Simulation summary

Calculations on wurtzite GaN with Mg on 8.33% of the cation sites and Ti on 8.33% of the cation sites (stress-free, one quasi-random Ga40Mg4Ti4N48 cell) with DFT-PBEsol (remark: not checked against measurements) yield a static permittivity perpendicular to c (at fixed strain) of 10.86 and a static permittivity along c (at fixed strain) of 12.70. With DFT (r2SCAN), we obtain for wz-AlN with a cation-site Sc concentration of 33.3% ((0001) thin film under -2% biaxial strain, one quasirandom Al$_{32}$Sc$_{16}$N$_{48}$ supercell) (remark: not checked against measurements) a static permittivity perpendicular to c (at fixed strain) of 9.26 and a static permittivity along c (at fixed strain) of 11.63. With r²SCAN+rVV10, we obtain for silicon-doped wurtzite AlN (6.25% of the cation sites) with 2.08% compensating cation vacancies ((0001) thin film under +1% biaxial strain, one quasirandom Al$_{44}$Si$_{3}$N$_{48}$ supercell) (remark: not checked against measurements) a static permittivity perpendicular to c (at fixed strain) of 8.09 and a static permittivity along c (at fixed strain) of 9.51. Calculations on wurtzite AlN with 4.17% Li and 4.17% P on the cation sublattice (zero pressure, one Al$_{44}$Li$_{2}$P$_{2}$N$_{48}$ SQS) with DFT-PBEsol yield a static permittivity perpendicular to c (at fixed strain) of 8.58 and a static permittivity along c (at fixed strain) of 10.28. With DFT (r2SCAN), we obtain for zirconium-doped wurtzite AlN (6.25% of the cation sites) with 2.08% compensating cation vacancies ((0001) thin film under -1% biaxial strain, one quasirandom Al$_{44}$Zr$_{3}$N$_{48}$ supercell) (remark: not checked against measurements) a static permittivity perpendicular to c (at fixed strain) of 8.23 and a static permittivity along c (at fixed strain) of 11.65. Calculations on gallium-doped wurtzite Zn$_{0.67}$Mg$_{0.33}$O (12.5% of the cation sites) with 6.25% compensating cation vacancies (zero pressure, one Zn$_{23}$Mg$_{16}$Ga$_{6}$O$_{48}$ SQS) with hybrid DFT (HSE06) (remark: not checked against measurements) yield a static permittivity perpendicular to c (at fixed strain) of 6.98 and a static permittivity along c (at fixed strain) of 9.40. With DFT (r2SCAN), we obtain for wurtzite GaN with 16.7% Zn and 16.7% Ti on the cation sublattice ((0001) thin film under 0% biaxial strain, one quasirandom Ga$_{32}$Zn$_{8}$Ti$_{8}$N$_{48}$ supercell) (remark: not checked against measurements) a static permittivity perpendicular to c (at fixed strain) of 11.45 and a static permittivity along c (at fixed strain) of 13.27. With DFT (LDA), we obtain for wz-GaN with a cation-site In concentration of 16.7% ((0001) thin film under -2% biaxial strain, one quasirandom Ga$_{40}$In$_{8}$N$_{48}$ supercell) (remark: not checked against measurements) a static permittivity perpendicular to c (at fixed strain) of 9.81 and a static permittivity along c (at fixed strain) of 11.11. Calculations on wurtzite Al0.75Sc0.25N with La on 16.7% of the cation sites ((0001) film at 0% biaxial strain, one quasi-random Al28Sc12La8N48 cell) with r²SCAN+rVV10 (remark: not checked against measurements) yield a static permittivity perpendicular to c (at fixed strain) of 12.76 and a static permittivity along c (at fixed strain) of 16.04. Calculations on wurtzite GaN with 8.33% Ca and 8.33% Si on the cation sublattice ((0001) thin film under +2% biaxial strain, one quasirandom Ga$_{40}$Ca$_{4}$Si$_{4}$N$_{48}$ supercell) with DFT (LDA) (remark: not checked against measurements) yield a static permittivity perpendicular to c (at fixed strain) of 11.05 and a static permittivity along c (at fixed strain) of 11.50. With hybrid DFT (HSE06), we obtain for wurtzite GaN with Y on 4.17% of the cation sites (stress-free, one quasi-random Ga46Y2N48 cell) (remark: not checked against measurements) a static permittivity perpendicular to c (at fixed strain) of 9.54 and a static permittivity along c (at fixed strain) of 10.69. Calculations on wurtzite AlN alloyed with La at 25% of cation sites, where La-containing and La-free basal cation planes alternate (Al$_{36}$La$_{12}$N$_{48}$ cell at its equilibrium lattice parameters) with DFT (LDA) yield a static permittivity perpendicular to c (at fixed strain) of 14.17 and a static permittivity along c (at fixed strain) of 13.21. Calculations on wz-AlN with a cation-site Sc concentration of 25% ((0001) thin film under +3% biaxial strain, one quasirandom Al$_{36}$Sc$_{12}$N$_{48}$ supercell) with r²SCAN+rVV10 (remark: not checked against measurements) yield a static permittivity perpendicular to c (at fixed strain) of 9.55 and a static permittivity along c (at fixed strain) of 14.26. With r²SCAN+rVV10, we obtain for wurtzite AlN with Mg on 12.5% of the cation sites and Zr on 12.5% of the cation sites, with the dopants confined to every second basal plane (stress-free, Al36Mg6Zr6N48 cell) a static permittivity perpendicular to c (at fixed strain) of 9.17 and a static permittivity along c (at fixed strain) of 10.90. Calculations on wurtzite AlN with Ca on 8.33% of the cation sites and Ti on 8.33% of the cation sites (stress-free, one quasi-random Al40Ca4Ti4N48 cell) with DFT (r2SCAN) yield a static permittivity perpendicular to c (at fixed strain) of 9.03 and a static permittivity along c (at fixed strain) of 11.37. Calculations on wurtzite AlN with 12.5% Mg and 4.17% W on the cation sublattice (zero pressure, one Al$_{40}$Mg$_{6}$W$_{2}$N$_{48}$ SQS) with DFT (LDA) yield a static permittivity perpendicular to c (at fixed strain) of 8.91 and a static permittivity along c (at fixed strain) of 11.42. With r²SCAN+rVV10, we obtain for wz-Al$_{0.75}$Sc$_{0.25}$N with a cation-site La concentration of 4.17% (zero pressure, one Al$_{34}$Sc$_{12}$La$_{2}$N$_{48}$ SQS) a static permittivity perpendicular to c (at fixed strain) of 9.96 and a static permittivity along c (at fixed strain) of 12.96. Calculations on wurtzite AlN with 12.5% Li and 25% Hf on the cation sublattice (zero pressure, one Al$_{30}$Hf$_{12}$Li$_{6}$N$_{48}$ SQS) with DFT (r2SCAN) yield a static permittivity perpendicular to c (at fixed strain) of 9.30 and a static permittivity along c (at fixed strain) of 17.03. Calculations on wurtzite AlN with 12.5% Mg and 12.5% Zr on the cation sublattice (zero pressure, one Al$_{36}$Mg$_{6}$Zr$_{6}$N$_{48}$ SQS) with DFT (LDA) yield a static permittivity perpendicular to c (at fixed strain) of 9.38 and a static permittivity along c (at fixed strain) of 13.59. Calculations on wz-AlN with a cation-site In concentration of 16.7% (zero pressure, one Al$_{40}$In$_{8}$N$_{48}$ SQS) with DFT (LDA) yield a static permittivity perpendicular to c (at fixed strain) of 8.71 and a static permittivity along c (at fixed strain) of 10.12. Calculations on wz-GaN with a cation-site Gd concentration of 4.17% (zero pressure, one Ga$_{46}$Gd$_{2}$N$_{48}$ SQS) with DFT (LDA) (remark: not checked against measurements) yield a static permittivity perpendicular to c (at fixed strain) of 10.07 and a static permittivity along c (at fixed strain) of 11.17. Calculations on wurtzite AlN with 8.33% Zn and 8.33% Zr on the cation sublattice ((0001) thin film under -1% biaxial strain, one quasirandom Al$_{40}$Zn$_{4}$Zr$_{4}$N$_{48}$ supercell) with r²SCAN+rVV10 (remark: not checked against measurements) yield a static permittivity perpendicular to c (at fixed strain) of 8.71 and a static permittivity along c (at fixed strain) of 11.40. Calculations on wz-GaN with a cation-site Gd concentration of 33.3% ((0001) thin film under -3% biaxial strain, one quasirandom Ga$_{32}$Gd$_{16}$N$_{48}$ supercell) with DFT (LDA) (remark: not checked against measurements) yield a static permittivity perpendicular to c (at fixed strain) of 12.60 and a static permittivity along c (at fixed strain) of 13.95. Calculations on wurtzite Al0.75Sc0.25N with Si on 6.25% of the cation sites and compensating vacancies on 2.08% of the cation sites ((0001) film at 0% biaxial strain, one quasi-random Al32Sc12Si3N48 cell) with DFT-PBEsol (remark: not checked against measurements) yield a static permittivity perpendicular to c (at fixed strain) of 9.82 and a static permittivity along c (at fixed strain) of 13.14.